## gas-phase dissociative electron attachment e⁻ + AlF3(NHMe2) → AlF2(NHMe2) + F⁻
ωB97M-V//ωB97X-D3(BJ) results
remark: not checked against measurements
thermodynamic threshold energy at 0 K: 3.93 eV

## bare Mo(110), reaction [CH3S]* + MoO2Cl2 → Cl* + [CH3S]MoO2Cl at a full inhibitor layer of methanethiol (bound by MeSH → CH3S* + ½ H2; 7.8 per nm²), 1.54 nm² cell
rev-vdW-DF2//r2SCAN+rVV10 results
remark: not checked against measurements
energy change of reaction from isolated reactants to adsorbed products: -0.52 eV
overall energy change of reaction from isolated reactants to isolated products: 0.34 eV

## interstitial F in amorphous InGaZnO4 (cooled at 3 K/ps), charge -1, as a fluoride ion, with F bonded to In at 2.15 Å, In at 2.24 Å, In at 2.29 Å
r2SCAN results
remark: a learned potential made the glass
maximum harmonic wavenumber ν̃_max of the defect atoms, host held fixed: 415 cm^-1
Bader charge of that F: -0.80 e

## a-Ga-Zn-O (cation ratio Ga:Zn = 1:2), O atom (neighbours Ga at 1.84 Å (which has 4 O), Zn at 1.96 Å (4 O), Zn at 2.01 Å (4 O); H at 2.17 Å; 2.17 Å from the defect) at interstitial H (charge 0; as H on metal; nearest metals Zn at 1.8 Å, Zn at 2.3 Å, Zn at 2.4 Å, Ga at 2.7 Å and Ga at 2.8 Å)
HSE06 on r2SCAN geometries results
remark: a learned potential made the glass; the structure isn't a minimum in HSE06; this form is never the stable one in HSE06
l = 0 component of the spin population in the atom's PAW augmentation sphere: 0.008 electrons
p-projected spin density integrated over the atomic PAW sphere: 0.170 electrons

## vapor-phase AlH(AsH₃) splitting into neutral AlH and AsH₃ fragments
ωB97M-V//ωB97X-D3(BJ) results
remark: not checked against measurements; the neutral has a lower form
0 K bond dissociation energy: 0.14 eV

## third transition state in the aqueous cleavage of the Si-Si bond of Si(OH)2-Si on an edge of a ten-atom cage cut from silicon and capped with H, as on a (100) face (a cluster model of silicon) by HF2⁻, 3 further explicit waters, etchant at 1 mol/L, associative path; at this point: 3 H transfers
ωB97M-V/SMD//B3LYP-D4 results
intrinsic atomic orbital (IAO) charge on the Si center: 1.59 e
q_IAO(leaving Si): -0.20 e

## a-InGaZnO (In:Ga:Zn = 2:1:2), O atom (bonded to 2 In and 1 Zn; 3.45 Å from the defect) at an O vacancy (charge +2; the missing O was bonded to 3 In and 1 Zn; nearest metals In at 2.1 Å, Zn at 2.1 Å, In at 2.3 Å, In at 2.7 Å and In at 3.3 Å)
r2SCAN results
remark: not checked against measurements; a learned potential made the glass; without the cell's charged background, about 0.2 eV higher per unit of positive charge; with the core hole its sign may differ
initial-state oxygen 1s core-electron binding energy minus its mean value in the film without defects: -0.28 eV
initial-state ΔBE(O 1s) vs. the same atom without the defect: 0.36 eV

## hydroxylated monoclinic HfO2(-111), with 2.3 terminal OH and 2.3 bridging OH per nm², N atom (in C8H25N4Sn; bonded to 2 C and Sn, and to Hf of the surface; one of 2 alike) of reacted Sn(NMe2)4 (turned into C8H25N4Sn (with H from the slab, on Hf and O)), coverage 0.76 per nm²
HSE06 ΔSCF on r2SCAN+rVV10 geometries results
remark: not checked against measurements; other products may be lower
shift in N 1s binding energy from that of N bonded to 2 C and Sn in tetrakis(dimethylamido)tin(IV) vapour: 0.02 eV

## a-Ga-Zn-O (cation ratio Ga:Zn = 1:1), O atom (neighbours Ga at 1.77 Å (which has 3 O), Ga at 1.80 Å (4 O); 2.88 Å from the defect) at an O vacancy holding two H (charge 0; as two H on metals; the missing O was bonded to 2 Ga and 2 Zn; nearest metals Ga at 1.9 Å, Zn at 2.3 Å, Zn at 2.7 Å, Zn at 3.0 Å and Ga at 3.0 Å)
LAK ΔSCF on r2SCAN geometries results
remark: not checked against measurements; a learned potential made the glass
EB(O 1s) − ⟨EB(O 1s, defect-free film)⟩: -0.89 eV

## a-Ga-Zn-O (cation ratio Ga:Zn = 5:1), O atom (bonded to 2 Ga; to 3 Ga without the defect; 1.85 Å from the defect) at an O vacancy (charge +2; the missing O was bonded to 4 Ga; nearest metals Ga at 1.9 Å, Ga at 2.1 Å, Ga at 2.2 Å, Ga at 2.4 Å and Ga at 3.6 Å)
LAK on r2SCAN geometries results
remark: such values missed their lab check; a learned potential made the glass
¹⁷O NMR quadrupolar coupling parameter C_Q: 4.51 MHz

## (0001) face of SiC (4H polytype) bearing one OH per uppermost Si atom, Cl atom (in Cl3Hf; bonded to Hf; one of 3 alike) of the adsorbed product of the step O-H* + HfCl4 → O-HfCl3* + HCl, coverage = 1.02/nm2
r2SCAN ΔSCF on r2SCAN+rVV10 geometries results
remark: not checked against measurements; an idealized termination; the product may have lower forms
Cl 2p3/2 binding energy shift relative to Cl bonded to Hf in gas-phase HfCl₄: -2.86 eV
initial-state part of BE(Cl 2p3/2) − BE(2p3/2 of Hf-bonded Cl in HfCl₄ gas): -1.75 eV
final-state component ΔE_final of the Cl 2p3/2 shift from Cl bonded to Hf in HfCl₄ gas: -1.11 eV

## Si(100)-(2×1) with H-Si-Si-H surface dimers, reaction Si-H* + Hf(NEtMe)4 → Si-Hf(NEtMe)3* + HNEtMe (ligand exchange on a hydrogen-ended surface), 1.18 nm² surface cell
transition-state theory on HSE06-D3(BJ)//r2SCAN+rVV10 results
remark: not checked against measurements; a lower path may exist; crowded by its periodic images; the products lie above the transition state
lg(k/s⁻¹), adsorbed state → TS, at 100 °C: 5.5
lg(k/s⁻¹), adsorbed state → TS, at 200 °C: 7.0
lg(k/s⁻¹), adsorbed state → TS, at 300 °C: 8.0
lg(k/s⁻¹), adsorbed state → TS, at 400 °C: 8.8

## unsupported 3-cation-layer (111) slab cleaved from ferroelectric o-ZrO₂ (Pca21), c-axis polarization, substitution of 2 F for one O on both sides of the slab (4 per side, cell area 46 Å²)
HSE06 on r2SCAN+rVV10 geometries results
remark: not checked against measurements; includes the effect of the field from its faces' net charge; it may have no barrier to the lower form; only metastable
area-normalized excess energy ΔE/2A (average of both faces, relative to the crystal and free HF and H₂O at 0 K): -0.901 J m-2
E_rel w.r.t. bulk monoclinic P21/c, HF(g) and H₂O(g) at 0 K: -366.4 meV per cation
energy of the exchange reaction between the bare film and HF, evolving H₂O, per O replaced by 2 F (negative if exothermic): -1.494 eV

## Al₄Ca (I4/mmm), V_Al center
PBEsol + transition-state theory with r2SCAN vibrations results
remark: the same calculation in r2SCAN missed its lab check on diffusion in compounds
lg D of the migrating defect in the [001] direction (c axis), D in cm² s⁻¹, 300 °C: -3.5

## alpha-Al₂O₃ (R3̄c), P_O center, charge +1, atom: O with 1 P at 1.84 Å and 3 Al at 1.92 to 2.09 Å, 1.8 Å from the defect
r2SCAN ΔSCF results
remark: such values missed their lab check
O 1s binding energy shift with respect to the pristine bulk: 1.42 eV
initial-state component of the oxygen 1s XPS chemical shift, referenced to the defect-free host: 2.11 eV
final-state term of the O 1s CLS (referenced to the defect-free bulk): -0.69 eV

## β-Si3N4(0001) with 6.0 NH2 and 6.0 NH per nm², band of the symmetric N-H stretch of NH2 bonded to Si (one mode per cell) at the reacting site before the step N-MoF5* + N2H4 → N-MoF4(NHNH2)* + HF (earlier: MoF6 binds at N-H and loses F as HF; one surface proton had also moved), 1.5 nm² cell
PBEsol results
remark: not checked against measurements; rough, from few k-points
in-plane IR intensity per cell (x + y): 140 km/mol

## gas-phase ion-pair formation e⁻ + ZrCpH3 → ZrCpH2⁺ + H⁻ + e⁻
r2SCAN-D4//ωB97X-D3(BJ) results
remark: not checked against measurements
thermodynamic threshold energy at 0 K: 8.62 eV

## CCHCHCO adsorbate on Ru(0001)
rev-vdW-DF2 results
net QTAIM charge on the adsorbate: -1.08 e
adsorption-induced work function change at a coverage of one adsorbate per 1.02 nm²: -0.22 eV
largest harmonic frequency of the adsorbed species: 3067 cm^-1

## gas-phase dissociative electron attachment e⁻ + TiCp(NMe2)3 → Ti(NMe2)3⁻ + Cp
r2SCAN-D4//ωB97X-D3(BJ) results
remark: not checked against measurements; a ground state's spin is unsure
thermodynamic threshold energy at 0 K: 3.35 eV

## HfZrO₄ (Pc), Coᵢ center, ordered alloy, lowest-energy configuration along the migration path
HSE06 results
remark: a rival form or path lies close; not checked against measurements
V_rel (q = 0): 8.8 Å^3

## methylated amorphous SiO₂ with 2.8 Si-CH₃/nm² and 1.4 OH/nm² (model of SiOCH), reaction O-H* + Ge2H6 → O-GeH2(GeH3)* + H2, 1.45 nm² supercell
HSE06-D3(BJ)//r2SCAN+rVV10 results
remark: r2SCAN+rVV10 missed its lab check on barriers; one patch of a glass that a learned potential made; the slab may have a lower form
activation energy from the adsorbed state: 2.06 eV
ETS relative to the separated reactants: 1.46 eV

## the gas-phase insertion TaBr5 + SiH2 → Ta(SiH2Br)Br4
ωB97M-V//ωB97X-D3(BJ) results
remark: this method missed its lab check on transition metals' reaction enthalpies; the bond is only partly broken in the product
ΔH_rxn at 298 K: -212.3 kJ mol⁻¹
ΔrG(100 °C, 1 bar): -153.2 kJ mol⁻¹
ΔrG(200 °C, 1 bar): -137.0 kJ mol⁻¹
ΔrG(300 °C, 1 bar): -120.9 kJ mol⁻¹
ΔrG(400 °C, 1 bar): -104.9 kJ mol⁻¹

## gas-phase protolysis Si(CH3)3(N(CH3)2) + HCl → SiCl(CH3)2(N(CH3)2) + CH4
r2SCAN-D4//ωB97X-D3(BJ) results
remark: the same calculation in ωB97M-V missed its lab check on activation energies
activation enthalpy at 298 K relative to the separated reactants on the singlet surface: 106.5 kJ mol⁻¹

## gaseous Ga(SH), name: (sulfanyl)gallium
ωB97M-V//ωB97X-D3(BJ) results
lowest-energy spin multiplicity: 1